DFT results

| Compound | Space group | Case | Theory | Result |
|---|---|---|---|---|
| Bi<sub>2</sub>GeTe<sub>4</sub> | R-3m | Sb<sub>Ge</sub>, 1 in 4 | rev-vdW-DF2 | lattice constant a 4.407 angstrom; unit cell dimension c 41.02 angstrom; mean distance between the dopant and its 6 nearest neighbours 3.104 angstrom; relative change in mean atomic volume 1.124 % |
| Cl<sub>3</sub>K<sub>2</sub>Na | P-3m1 | - | GGA-PBE | lattice constant a 4.321 angstrom; unit cell dimension c 10.69 angstrom |
| MgCd2Zn2Te5 | Cm | - | GGA-PBEsol | lattice constant a 7.714 angstrom; unit-cell edge length b 4.454 angstrom; unit cell dimension c 18.49 angstrom |
| DyBi2O4Cl | P4/mmm | Zn substituting for Bi, 1 in 8 | GGA-PBE | lattice constant a 3.880 angstrom; unit cell dimension c 9.040 angstrom; mean distance between the dopant and its 4 nearest neighbours 2.036 angstrom; relative change in mean atomic volume -1.809 % |